DFT results

We ran RPBE on Au diffusion in bulk fcc Ir (remark: the same calculation in r2SCAN missed its lab check) and found that its E(substitutional Au) − E(most stable Au state there) is 0.00 eV and its ΔE(Au_Ir–V_Ir) vs. the lowest-energy Au configuration there is 1.25 eV.